Within r2SCAN, a (110) slab of Sc2ZnGa intermetallic (Fm-3m) (11.7-Å-thick slab) is found to have a mean density of states in a window of roughly ±0.2 eV centred on EF of 0.888 states/eV per atom. Within HSE06, a nanosheet of YZnPS is found to have an electron affinity of 4.77 eV. Within HISS, a (110) slab of Hf2Ru intermetallic (P4/mmm) (9.1-Å-thick slab) is found to have a calculated bandgap of 0.00 eV. Within LDA, Ga-site Hf (Hf_{Ga}) in Ga2S2Te (I41md) (sublattice concentration 1/16) (remark: doubtful: it includes the strain energy of another functional's geometry) is found to have a substitutional energy of 0.24 eV. Within HSE06, vanadium niobium oxide (VNbO4) (C2/c) is found to have a V/N of 10.1 Å³/atom. Within LDA, Ga substituting for V in tetragonal zircon BiVO4 (I41/amd) (1 in 6) is found to have a substitutional energy of 6.71 eV. SrCO3 (R32) was studied in r2SCAN, where its me* equals 0.66 m_0. The (110) surface of Rb2KOCl (Cmcm) (15.8 Å film) was studied in HSE06, where its electron affinity equals 0.91 eV. The (001) surface of NaCuZrTe3 (Pnma) (16.3 Å film) was studied in HSE06, where its calculated Eg^dir equals 0.822 eV. Within LDA, Cu7Al3 intermetallic (C2/m) (remark: doubtful: it includes the strain energy of another functional's geometry) is found to have a formation energy from the elements of -0.22 eV/atom. Mo-site In (In_{Mo}) (site 3 of 3) in WMo3Se4Te4 (Pmm2) (sublattice concentration 1/6) was studied in PBEsol+DMFT, where its maximum dynamically screened moment of a d shell in the paramagnetic state equals 0.424 μB and its instantaneous d-shell moment (maximum over sites) equals 1.832 μB. A neutral Pd vacancy (V_{Pd}) (site 1 of 3) in FePd3 intermetallic (I4/mmm) (32-atom supercell, Pd-rich conditions) was studied in PBEsol, where its ΔEf equals 1.71 eV. Within HSE06, Zr4PtGa (P4/mcc) (remark: doubtful: it includes the strain energy of another functional's geometry) is found to have a formation energy from the elements of -0.67 eV/atom. A neutral S vacancy (V_{S}) (next to 1 Pt and 1 S) in barium platinum sulfide (BaPtS6) (P-1) (24-atom supercell) was studied in r2SCAN, where its mean outward displacement of first-shell atoms from the defect site equals -0.383 Å and its maximum host-atom displacement equals 0.578 Å. A neutral Au antisite on the Sb site (Au_{Sb}) (next to 2 Co) in cobalt gold antimonide (Co3AuSb12) (R-3) (32-atom simulation cell, with respect to the elemental phases) was studied in SCAN+rVV10 (remark: doubtful: it includes the strain energy of another functional's geometry), where its ΔEf equals 0.78 eV. BaCaCdAsBi (Cmc21) was studied in PBEsol (remark: doubtful: the gap is so narrow that the bands may be inverted), where its me* equals 0.28 m_0. Within PBEsol, Ni-site Co (Co_{Ni}) in tantalum nickel phosphide (Ta5Ni4P4) (P-1) (sublattice concentration 1/8) is found to have a mean density of states in a window of roughly ±0.4 eV centred on EF of 0.454 states/eV per atom. Within r2SCAN, neutral H at an interstitial site (H_{i}) in TiV2Cr intermetallic (P4/mmm) (32-atom simulation cell, with respect to the elemental phases) is found to have a ΔEf of -0.69 eV. Within r2SCAN, cesium magnesium zinc arsenide (CsMgZn3As3) (Pmm2) is found to have a hole effective mass (harmonic mean over directions) of 0.327 m_0. Within PBEsol, Mo4CoGaSe2S6 (R3m) is found to have a formation energy from the elements of -0.70 eV/atom. Within PBEsol, a (10-10) slab of Hf3Rh2PdAl3 intermetallic (P-62m) (18.5-Å-thick slab) is found to have a workfunction of 4.16 eV. Within r2SCAN, the (100) surface of InGaBSb3 (Imm2) (8.3 Å film) is found to have a surface energy per unit area of 0.47 J/m². Within rVV10, a sheet of VSiTe (P4/nmm) (3 layers) is found to have a workfunction of 4.63 eV. Within MACE-MPA-0 (machine-learned potential), neutral H at an interstitial site (H_{i}) in hafnium zirconium nickel antimonide (Hf3Zr3NiSb2) (P31m) (27-atom simulation cell, with respect to the elemental phases) is found to have a ΔEf of -0.59 eV.